r²SCAN+rVV10 predicts that antipolar orthorhombic (Pbca) HfO2 with Mg on 3.12% of the cation sites and compensating vacancies on 1.56% of the O sites (clamped to the polar phase's (111) plane at +2% biaxial strain, in its own lowest orientation, one quasi-random Hf31MgO63 cell) has a V per cation of 33.81 Å^3 and a half the trace of the in-plane stress tensor (tensile positive) of 8.7 GPa.